Compound	Symmetry	System	Theory	Unit-cell edge length a [angstrom]	Cell length c [angstrom]	Mean dopant-site bond length (CN = 14) [angstrom]	Relative change in volume per atom [%]
TaV2Ga	P4/mmm	Sn substituting for Ga, 12.5% Sn	r²SCAN	3.217	5.778	2.892	1.416